SrPd2Al (space group Pmmn), (010) surface, 13.8 Å film; mBEEF (remark: doubtful: it includes the strain energy of another functional's geometry); specific surface energy 1.0 J m⁻²
Li2TlCl3 (lithium thallium chloride) (space group Immm), (010) surface, 12.8 Å film; LDA (remark: doubtful: it includes the strain energy of another functional's geometry); specific surface energy 0.2 J m⁻²
LaBiO2Te (space group I4mm), (100) surface, 6.1 Å film; PBEsol; specific surface energy 0.9 J m⁻²
Ag2HgSiS3Se (space group Cm), (010) surface, 3.9 Å film; PET-MAD-S 1.6 (machine-learned potential); specific surface energy 0.4 J m⁻²
K2CuIrH6 (space group P-3m1), (11-20) surface, 11.3 Å film; r2SCAN+D3(BJ); specific surface energy 0.5 J m⁻²
SnAs (tin arsenide) (space group I4mm), (100) surface, 9.9 Å film; r2SCAN+rVV10 (remark: doubtful: it includes the strain energy of another functional's geometry); specific surface energy 0.7 J m⁻²
Y2PtTe (yttrium platinum telluride) (space group R-3m), (11-20) surface, 10.2 Å film; r2SCAN+SOC (remark: doubtful: it includes the strain energy of another functional's geometry); specific surface energy 1.0 J m⁻²
Sr2Zr3O8 (space group C2/m), (110) surface, 5.6 Å film; MACE-MPA-0+D3(BJ) (machine-learned potential); specific surface energy 1.1 J m⁻²
LaBrI2 (space group P21/m), (110) surface, 11.6 Å film; HSE06; specific surface energy 0.2 J m⁻²
NaCl-type NpSe, (110) surface, 10.1 Å film; MACE-MPA-0 (machine-learned potential); specific surface energy 1.1 J m⁻²
Nb3Ir4Zn (space group P4/mmm), (110) surface, 8.1 Å film; r2SCAN; specific surface energy 2.7 J m⁻²
CoGa2Al6 intermetallic (space group Immm), (001) surface, 12.5 Å film; r2SCAN; specific surface energy 1.0 J m⁻²
Heusler HfNi2Al (space group Fm-3m), (110) surface, 4.3 Å film; CHGNet 0.3.0 (machine-learned potential); specific surface energy 1.2 J m⁻²
Y5HfP6 (yttrium hafnium phosphide) (space group C2/m), (010) surface, 17.6 Å film; r2SCAN+SOC (remark: doubtful: it includes the strain energy of another functional's geometry); specific surface energy 1.5 J m⁻²
CaZr4Zn5 intermetallic (space group P4/mmm), (101) surface, 9.9 Å film; OFR2 (remark: doubtful: it includes the strain energy of another functional's geometry); specific surface energy 1.7 J m⁻²
In8Sn intermetallic (space group I4/mmm), (001) surface, 10.0 Å film; SevenNet-l3i5 (machine-learned potential); specific surface energy 0.2 J m⁻²